DFT results

BaSrEr₂Se₃S₂ in Cmc2₁; PBE; crystallographic density D_x: 5.63 g/cm³; energy above the lowest-energy combination of other phases: 42 meV atom⁻¹
Cs₂TlBiF₆ in Fm3̄m; PBE; crystallographic density D_x: 5.31 g/cm³; energy above the lowest-energy combination of other phases: -23 meV atom⁻¹; E_coh: 3.74 eV/atom
Cs₃InCl₆ in F4̄3m; r2SCAN; crystallographic density D_x: 3.29 g/cm³; E_coh: 3.18 eV/atom
CaEu₂UN₄ in I4/mmm; r2SCAN; crystallographic density D_x: 8.42 g/cm³; E_coh: 5.35 eV/atom; DOS(E_F): 1.26 per eV per atom
Ba₂CoFeO₆ in R3̄m; r²SCAN+U; crystallographic density D_x: 6.32 g/cm³; energy above the lowest-energy combination of other phases: 30 meV atom⁻¹
erbium chromite in Pnma; PBE; crystallographic density D_x: 8.14 g/cm³; energy above the lowest-energy combination of other phases: -21 meV atom⁻¹
Lu₂FeS₄ in I4₁/amd; r2SCAN; crystallographic density D_x: 5.64 g/cm³; energy above the lowest-energy combination of other phases: 52 meV atom⁻¹; E_coh: 5.36 eV/atom
LiPt in P6̄m2; r2SCAN; crystallographic density D_x: 12.34 g/cm³; energy above the lowest-energy combination of other phases: -72 meV atom⁻¹; E_coh: 4.27 eV/atom; DOS(E_F): 0.28 per eV per atom
Ta₂MoO₈ in Cm; r2SCAN; crystallographic density D_x: 6.39 g/cm³; energy above the lowest-energy combination of other phases: 40 meV atom⁻¹; E_coh: 6.72 eV/atom
lead(IV) sulfide in I4/mcm; r2SCAN; crystallographic density D_x: 6.30 g/cm³; energy above the lowest-energy combination of other phases: 45 meV atom⁻¹; E_coh: 3.31 eV/atom
LaCo₂Ge₂ in I4/mmm; r2SCAN; crystallographic density D_x: 7.69 g/cm³; energy above the lowest-energy combination of other phases: -19 meV atom⁻¹; E_coh: 4.76 eV/atom; DOS(E_F): 0.61 per eV per atom
CsAgF₅ in P2₁; r2SCAN; crystallographic density D_x: 4.36 g/cm³; energy above the lowest-energy combination of other phases: 26 meV atom⁻¹; E_coh: 2.81 eV/atom
Cu₂FeVO₄ in P2/m; r²SCAN+U; crystallographic density D_x: 5.46 g/cm³; energy above the lowest-energy combination of other phases: 26 meV atom⁻¹
MgMn2Cl6 in Pnnm; r²SCAN+U; crystallographic density D_x: 2.86 g/cm³; energy above the lowest-energy combination of other phases: 20 meV atom⁻¹
BaYCu2O5 in Cmcm; r2SCAN; crystallographic density D_x: 5.98 g/cm³; energy above the lowest-energy combination of other phases: 38 meV atom⁻¹; E_coh: 5.24 eV/atom; DOS(E_F): 0.26 per eV per atom
potassium osmate in Amm2; r2SCAN; crystallographic density D_x: 4.94 g/cm³; energy above the lowest-energy combination of other phases: -22 meV atom⁻¹; E_coh: 4.60 eV/atom